We ran rev-vdW-DF2 on AlH3(N(CH3)3) adsorbed on Al/Cu-terminated θ-CuAl2(101) (remark: a bond is so stretched that an adsorbate may be little more than its pieces) and found that its zero-point energy change on adsorption is 0.03 eV, its net Bader charge on the adsorbate is -0.84 e, its work function change on adsorption (one adsorbate per 1.41 nm²) is -1.31 eV and its highest harmonic wavenumber of the adsorbate is 3047 cm-1.